Calculated properties

ordered Sn0.25Si0.75 in P-4m2 (pressure: 1 GPa) was studied in DFT (PBEsol) (remark: without LO-TO splitting), where its top zone-centre optical mode equals 463 cm⁻¹.
AlGaBeTe4 in I-4 (+1.6% equibiaxial strain in (001)) was studied in HSE06 hybrid DFT (remark: without LO-TO splitting), where its top zone-centre optical mode equals 446 cm⁻¹.
Ba4TeSe3 in R-3m was studied in DFT (PBEsol) (remark: without LO-TO splitting), where its top zone-centre optical mode equals 156 cm⁻¹.
Within r2SCAN meta-GGA, PtB in Cmcm (lattice parameters set to NiB values) (remark: without LO-TO splitting) is found to have a top zone-centre optical mode of 938 cm⁻¹.